First-principles data

## monoclinic SnInAgAu (P2/m), superlattice with a 2 + 2 repeat
MACE-MPA-0 (machine-learned potential) results
remark: doubtful: it relaxed to a cell whose proportions differ from the given one's by over 8%
ΔEf: -0.10 eV/atom

## orthorhombic Cd3STeSe (Pmm2), superlattice with a 2 + 2 repeat
PET-OMAD-S+D3(BJ) (machine-learned potential) results
ΔEf: -0.46 eV/atom